compound & case & functional & remark & result \\
\hline
amorphous Si3N4 with 4.3 NH2 and 4.3 NH per nm² & reaction N-H* + Hf(NMe2)4 → N-Hf(NMe2)3* + HNMe2 (Hf(NMe2)4 = tetrakis(dimethylamido)hafnium) at a full inhibitor layer of phenol (bound by phenol → C6H5O* + H*; 1.7 per nm²), less one molecule per cell,, 1.16 nm² cell, gas at 10 Pa & transition-state theory on HSE06-D3(BJ)//r²SCAN+rVV10 & not checked against measurements; its edge-sharing tetrahedra may be unusually reactive; one patch of a glass that a learned potential made; the slab has a lower form; with estimated vibrations & log10 of the net turnover frequency in s⁻¹ at 150 °C, neglecting competing reactions 3.8; log10 of the net turnover frequency in s⁻¹ at 250 °C, neglecting competing reactions 2.1; log10 of the net turnover frequency in s⁻¹ at 350 °C, neglecting competing reactions 0.8 \\
amorphous SiO2 with 4.1 OH per nm² & reaction O-[C3H9Si]* + AlH3(NMe3) → O-AlH2(NMe3)* + [C3H9Si]H (AlH3(NMe3) = trihydrido(trimethylamine)aluminium) at a full inhibitor layer of (dimethylamino)trimethylsilane (bound by SiMe3(NMe2) + H* → SiC3H9* + C2H7N; 2.8 per nm²), less one molecule per cell,, 1.45 nm² cell & rev-vdW-DF2//r²SCAN+rVV10 & not checked against measurements; one patch of a glass that a learned potential made; the slab has a lower form & energy of the adsorbed products relative to the separated reactants -0.82 eV; reaction energy from the separated reactants to the separated products -0.36 eV \\
a-MoO3 with 4.1 OH/nm² (Mo native oxide model) & bis(ethylcyclopentadienyl)ruthenium adsorbed on a full inhibitor layer of acetic acid (bound by AcOH + OH* → C2H3O2* + H2O; 4.1 per nm²), less one molecule per cell,, 1.46 nm² cell & transition-state theory on r²SCAN+rVV10 & not checked against measurements; a structure isn't fully relaxed; one patch of a glass that a learned potential made; the reference layer relaxed to a lower form; with estimated vibrations & activation energy for molecular desorption from the Arrhenius equation at 250 °C 0.65 eV; log10 of the attempt frequency for molecular desorption in s⁻¹ at 250 °C 18.2; 150 °C rate constant for desorption as the intact molecule, as log10(k/s⁻¹) 10.5; 250 °C rate constant for desorption as the intact molecule, as log10(k/s⁻¹) 12.0; 350 °C rate constant for desorption as the intact molecule, as log10(k/s⁻¹) 13.0 \\
amorphous HfO2 with 6.7 OH per nm² & reaction Hf(NEtMe)4 → HfC12H32N4(H)* (in which the surface's O-H bond parts, with what it took from the surface in brackets; Hf(NEtMe)4 = tetrakis(ethylmethylamido)hafnium), 1.19 nm² cell, gas at 10 Pa & transition-state theory on HSE06-D3(BJ)//r²SCAN+rVV10 & r2SCAN+rVV10 missed its lab check on sticking probabilities; crowded by its periodic images; includes a rearrangement of the surface; one patch of a glass that a learned potential made; with estimated vibrations & common logarithm of the forward reaction rate coefficient (per second, from the adsorbed state) at 250 °C 8.1 \\